At the PBEsol level, AlV3 (Pm-3n) (no spin) shows a N(E) within ~0.2 eV of EF of 1.907 states/eV per atom and a total energy referenced to the ferromagnetically initialised calculation of 0.39 meV per V atom. According to PBE, RbLaCuO3 (Imm2) (at 8 GPa) has a N(E) within ~0.2 eV of EF of 0.145 states/eV per atom. According to r2SCAN, NbVN2 (P63/mmc) (on the lattice of VMoN2) has a N(E) within ~0.2 eV of EF of 0.272 states/eV per atom. At the LDA level, CoMo2 (Fm-3m) (at 3 GPa) shows a N(E) within ~0.2 eV of EF of 1.229 states/eV per atom and an average Fermi velocity of 3.499 10⁵ m/s. At the PBE level, CuInAl (Fmmm) shows a N(E) within ~0.2 eV of EF of 0.371 states/eV per atom. According to SCAN, AlTa (P4/mmm) has a N(E) within ~0.2 eV of EF of 0.338 states/eV per atom and an average Fermi velocity of 6.077 10⁵ m/s. According to MS2, WZrC (P3m1) (-1.5% biaxial strain in the (11-20) plane) has a N(E) within ~0.2 eV of EF of 0.468 states/eV per atom and an average Fermi velocity of 2.245 10⁵ m/s. According to LDA, SnGe (R-3m) (+2% biaxial strain in the (0001) plane) has a N(E) within ~0.2 eV of EF of 0.148 states/eV per atom, an E_strain of 7.385 meV/atom and a mean in-plane stress (negative in compression) of 2.030 GPa. At the optB86b-vdW level, Ti3Co3SnSi2 (P-62m) shows a N(E) within ~0.2 eV of EF of 0.765 states/eV per atom. At the r2SCAN level, Ni3Pt3GeSi2 (I-4m2) shows a N(E) within ~0.2 eV of EF of 0.297 states/eV per atom. According to r2SCAN+D3(BJ)-ATM, cupric oxide (CuO) (P42/mnm) has a N(E) within ~0.2 eV of EF of 0.979 states/eV per atom. At the LDA level, hexagonal vanadium disilicide (-4.5% uniaxial strain along [11-20], other dimensions held) shows a N(E) within ~0.2 eV of EF of 0.576 states/eV per atom. According to r2SCAN, W5Ti2 (Fmmm) (+2% uniaxial strain along [100], other dimensions held) has a N(E) within ~0.2 eV of EF of 0.805 states/eV per atom. At the PW91 level, SnPb5Si2 (P3m1) shows a N(E) within ~0.2 eV of EF of 0.256 states/eV per atom. At the LDA level, NiLaSi (I41md) (-3% biaxial strain in the (001) plane, other dimensions held) shows a N(E) within ~0.2 eV of EF of 0.717 states/eV per atom, an E_strain of 27.32 meV/atom and a mean in-plane stress (negative in compression) of -8.125 GPa. At the PBEsol level, Nb2TaSrO6 (Amm2) (-3% biaxial strain in the (100) plane, other dimensions held) shows a N(E) within ~0.2 eV of EF of 0.402 states/eV per atom. According to revTPSS, L12 GaPt3 (Pm-3m) (+1.5% uniaxial strain along [001]) has a N(E) within ~0.2 eV of EF of 0.640 states/eV per atom, an average Fermi velocity of 3.536 10⁵ m/s and an applied uniaxial stress (σ > 0 for tension) of 3.257 GPa. At the PBE+D3(BJ) level, SnCuO2 (P4mm) shows a N(E) within ~0.2 eV of EF of 0.442 states/eV per atom and an average Fermi velocity of 3.223 10⁵ m/s. At the PBE level, AlGaTi6C2 (P4/mmm) shows a N(E) within ~0.2 eV of EF of 0.608 states/eV per atom. At the PBE level, In4P3As (R-3m) (-1.6% biaxial strain in the (10-10) plane) shows a N(E) within ~0.2 eV of EF of 0.519 states/eV per atom, an E_strain of 4.056 meV/atom and a mean in-plane stress (negative in compression) of -1.889 GPa. According to PBE, Ta2Nb2VC5 (Imm2) has a N(E) within ~0.2 eV of EF of 0.414 states/eV per atom. According to LDA, rock-salt HfN (Fm-3m) has a N(E) within ~0.2 eV of EF of 0.308 states/eV per atom and an average Fermi velocity of 10.85 10⁵ m/s. At the r2SCAN+rVV10 level, GeSi3C3Sn (P3m1) (at 1.5 GPa) shows a N(E) within ~0.2 eV of EF of 0.190 states/eV per atom. At the revPBE level, Ru2AsS (Pmm2) (on the lattice of Ru2PS) shows a N(E) within ~0.2 eV of EF of 0.588 states/eV per atom and an average Fermi velocity of 3.168 10⁵ m/s. At the PBE+D3(BJ) level, fluorite-type Al2Cu (Fm-3m) shows a N(E) within ~0.2 eV of EF of 0.285 states/eV per atom and an average Fermi velocity of 11.46 10⁵ m/s. At the PBEsol level, a 2D form of VTiO4 shows a N(E) within ~0.2 eV of EF of 0.565 states/eV per atom and a spin polarization ratio near the Fermi energy of 99.89 %. At the r2SCAN level, gallium phosphide (GaP) (P-6m2) shows a N(E) within ~0.2 eV of EF of 0.334 states/eV per atom, an average Fermi velocity of 11.52 10⁵ m/s and a relative energy vs. the wurtzite polymorph of 625.8 meV/atom. According to vdW-DF-cx, W3V2N5 (P-6m2) (+1.2% uniaxial strain along [0001]) has a N(E) within ~0.2 eV of EF of 0.369 states/eV per atom. According to LDA (VWN), BiZn2Br (R3m) has a N(E) within ~0.2 eV of EF of 0.172 states/eV per atom. At the LDA level, Bi2Sb2P3I3 (Cm) shows a N(E) within ~0.2 eV of EF of 0.310 states/eV per atom. According to GFN1-xTB (tight binding), Ge4Si3C (Cm) (-1.2% biaxial strain in the (001) plane) has a N(E) within ~0.2 eV of EF of 0.184 states/eV per atom, an E_strain of 2.493 meV/atom and a mean in-plane stress (negative in compression) of -1.628 GPa. According to PBEsol, VSr2ScO6 (P4/mmm) (at 2 GPa) has a N(E) within ~0.2 eV of EF of 0.112 states/eV per atom.